{"formula": "Ir", "sg": "Fm-3m", "case": "cleavage through a sheet of Te on Ir sites in the (111) plane, 3.91 Te per nm² or 1 per 4 primitive cells of the plane, neutral cell, cut between atomic planes 2.22 Å apart", "xc": "PBEsol on rescaled r2SCAN geometries", "remark": "not checked against measurements", "change in the rigid work of separation per Te atom (from the pure crystal's) [eV]": -2.07, "peak traction (in rigid separation, estimated at r2SCAN's peak opening) [GPa]": 32.8, "relative change in the peak traction (from the pure crystal's, estimated at r2SCAN's peak opening) [%]": -26.7}